| formula | symmetry | case | theory | remark | calculated band gap Eg [eV] |
|---|---|---|---|---|---|
| copper(I) dicyanamide (CuC2N3) | Cmcm, #63 | shear strain of +3.6% between the [001] and [100] directions | mTASK | - | 3.05 |
| RbSeO2F | P2_1/m, #11 | (001) biaxial strain, ε = -1.6% | HSE06 | - | 5.17 |
| Ti-Ir-Al compound Ti5Ir4Al | P4/mmm, #123 | - | HSE06 | - | 0.00 |
| indium aluminum arsenide (InAl3As4) | Amm2, #38 | - | HSE06 | - | 1.90 |
| magnesium vanadium tantalum oxide (MgV2TaO6) | R3, #146 | - | HSE06 | - | 1.08 |
| Mn-Fe-Pt compound MnFe6Pt | Pmm2, #25 | - | PBEsol+DMFT | - | 0.00 |
| CuCPS | R3m, #160 | R3m configuration, 55% heteroatomic pairs | PBEsol | doubtful: the gap is so narrow that the bands may be crossed or inverted | 0.03 |
| CTe14 | R-3m, #166 | - | DD-r2SCANH | - | 1.52 |